r2SCAN+SOC predicts that SrLaRu₂Pb₂ [P4mm] (with the lattice vectors of SrLaRu₂Ge₂) has a density of states within about 0.2 eV of the Fermi energy of 0.853 states/eV per atom.

DFT-r2SCAN gives TiNi₂Al [Fm3̄m] a density of states within about 0.2 eV of the Fermi energy of 0.818 states/eV per atom and an average vF of 3.046 10⁵ m/s.